{"formula": "F-43m SiGe(110)/Pnma CaZrO3(100) heterojunction", "xc": "r2SCAN+rVV10 with HSE06 band edges", "valence-band offset (SiGe minus CaZrO3) [eV]": 4.13, "conduction-band offset (SiGe minus CaZrO3) [eV]": -0.50}
{"formula": "P6/mmm Li3N(10-10)/P-1 Nb2Se9(010) heterojunction", "xc": "r2SCAN+rVV10 with HSE06 band edges", "valence-band offset (Li3N minus Nb2Se9) [eV]": -0.37, "conduction-band offset (Li3N minus Nb2Se9) [eV]": 0.15}
{"formula": "F-43m AlAs(110)/F-43m Li2AgSb(110) heterojunction", "xc": "r2SCAN+rVV10 with HSE06 band edges", "valence-band offset (AlAs minus Li2AgSb) [eV]": -1.55, "conduction-band offset (AlAs minus Li2AgSb) [eV]": -0.23}
{"formula": "Fm-3m HfO2(110)/Imma SiB3(010) heterojunction", "xc": "r2SCAN+rVV10 with HSE06 band edges", "valence-band offset (HfO2 minus SiB3) [eV]": -2.93, "conduction-band offset (HfO2 minus SiB3) [eV]": 0.32}
{"formula": "P63mc CdSe(11-20)/R-3m SrCN2(11-20) heterojunction", "xc": "r2SCAN+rVV10 with HSE06 band edges", "valence-band offset (CdSe minus SrCN2) [eV]": 0.09, "conduction-band offset (CdSe minus SrCN2) [eV]": -2.86}
{"formula": "P63/mmc MoTe2(0001)/Amm2 La4O4Se3(110) heterojunction", "xc": "r2SCAN+rVV10 with HSE06 band edges", "valence-band offset (MoTe2 minus La4O4Se3) [eV]": -0.19, "conduction-band offset (MoTe2 minus La4O4Se3) [eV]": -1.21}
{"formula": "Ibam Ba2ZnBi2(011)/I4/mmm Ba2ZrO4(110) heterojunction", "xc": "r2SCAN+rVV10 with HSE06 band edges", "valence-band offset (Ba2ZnBi2 minus Ba2ZrO4) [eV]": 3.63, "conduction-band offset (Ba2ZnBi2 minus Ba2ZrO4) [eV]": -0.95}
{"formula": "Fm-3m CsF(100)/I41/amd LuPO4(110) heterojunction", "xc": "r2SCAN+rVV10 with HSE06 band edges", "valence-band offset (CsF minus LuPO4) [eV]": -0.42, "conduction-band offset (CsF minus LuPO4) [eV]": -1.36}